First-principles data

- RhCo intermetallic (space group P63/mmc, hexagonal), (10-10) surface, 9.1 Å film: PBEsol magnetic moment per atom 1.17 Bohr magnetons per atom
- H4Mg3O5 (space group P-3m1, trigonal), neutral missing Mg atom (v_{Mg}) (site 2 of 2), 48-atom cell: rev-vdW-DF2 (remark: doubtful: the moment doesn't fit the electron count, so bands are partly filled on this k-mesh) net spin magnetization integrated over the cell 1.89 μ_B, largest single-site spin moment (m_max) 0.260 μ_B
- Bi3SbTe6 (space group Pm, monoclinic): HSE06@PBE computed electronic band gap 0.46 eV
- TaNbCr4 intermetallic (space group P63mc, hexagonal): r2SCAN atomic volume 13.7 Å3/atom
- scandium iron oxide (ScFeO3) (space group R32, rhombohedral), Hf replacing Sc (Hf_{Sc}), 1 in 8: PBE (remark: not the ground state) a-axis length 5.225 Å, c-axis length 14.24 Å, ⟨d_NN⟩ (dopant site, 6-fold coordination) 2.098 Å, relative variation of the volume per atom -0.502 %
- PtZn2 intermetallic (space group Fm-3m, cubic), neutral missing Pt atom (v_{Pt}), 24-atom cell: r2SCAN mean outward relaxation of the nearest neighbours around the defect -0.024 Å, displacement d_max of the most displaced host atom 0.024 Å
- trigonal Te, neutral vacancy (v_{Te}), 27-atom cell, from the pure elements: PBEsol E_form 0.95 eV; vs experiment: Te (P3121): vacancy formation energy = 0.8 eV (single crystal, approximate, from quenched-in acceptor concentration attributed to vacancies, quenching)
- (010)-oriented C3GeSi4 surface (space group Cm, monoclinic), 8.0 Å film: revPBE ionisation energy 4.63 eV